{"compound": "Fe3CrV4O16", "space_group": "C2", "method": "r2SCAN+U", "volumetric strain ΔV/V_0 due to filling with Li [%]": 5.2, "average lithium insertion voltage [V]": 2.62, "ΔE vs. competing phases (Li-filled host) [meV per atom]": 62, "lithium atoms accommodated per host formula unit": 2, "average binding energy of interstitial Li [eV]": 2.62}
{"compound": "triclinic iron vanadate", "method": "r2SCAN+U", "volumetric strain ΔV/V_0 due to filling with Li [%]": -0.3, "average lithium insertion voltage [V]": 2.86, "ΔE vs. competing phases (Li-filled host) [meV per atom]": 25, "lithium atoms accommodated per host formula unit": 0.33, "average binding energy of interstitial Li [eV]": 2.86}
{"compound": "GeV2MoO10", "space_group": "P21", "method": "r2SCAN+U", "volumetric strain ΔV/V_0 due to filling with Li [%]": -1.6, "average lithium insertion voltage [V]": 2.80, "ΔE vs. competing phases (Li-filled host) [meV per atom]": 73, "lithium atoms accommodated per host formula unit": 1, "average binding energy of interstitial Li [eV]": 2.80}
{"compound": "V2Si4O13", "space_group": "C2", "method": "r2SCAN+U", "volumetric strain ΔV/V_0 due to filling with Li [%]": -5.2, "average lithium insertion voltage [V]": 3.04, "ΔE vs. competing phases (Li-filled host) [meV per atom]": 54, "lithium atoms accommodated per host formula unit": 2, "average binding energy of interstitial Li [eV]": 3.04}